When interstitial H (charge 0; as H on metal; nearest metals Zn at 1.7 Å, Ga at 2.2 Å, Zn at 2.8 Å, Ga at 2.8 Å and Ga at 3.0 Å) in glassy InGaZnO$_4$ is calculated with LAK on r2SCAN geometries (remark: not checked against measurements; a learned potential made the glass; this form is never the stable one in HSE06), the standard deviation of the full EPR spectrum due to In, Ga and H hyperfine splittings is 15.2 mT, the root-mean-square width of the entire electron spin resonance spectrum arising from indium, gallium and hydrogen hyperfine interactions (neglecting the nucleus that broadens it most) is 4.4 mT and the spin participation ratio (as a fraction of a cell of about 170 atoms) is 0.032.